DFT results

| compound | system | functional | remark | result |
|---|---|---|---|---|
| clean CoSi$_{2}$(111) with the surface stacking sequence Si/Co/Si | O atom (in C5MoO5; bonded to C; one of 5 alike) of reacted Mo(CO)6 (split into C5MoO5 (on Co and Si) and CO (on Co)), adsorbed at a surface density of 0.91 × 10¹⁴ per cm² | r2SCAN on r2SCAN+rVV10 geometries | other products may be lower; a charge-transfer final state, so the main line may lie higher | Bader charge of O (with the core hole, counting its charge) -0.71 e; adsorbate's gain of Bader electrons with the core hole (which overstates the charge transfer) 0.75 |
| gas-phase reaction Te(OMe)2 → Te(OMe) + OMe | - | ωB97M-V//PBE0-D3(BJ) | not checked against measurements | bond dissociation enthalpy at 298 K 226.3 kJ/mol; Gibbs energy of reaction at 298 K and 1 bar 176 kJ/mol; Gibbs energy of reaction at 500 K and 1 bar 142 kJ/mol; Gibbs energy of reaction at 700 K and 1 bar 107 kJ/mol |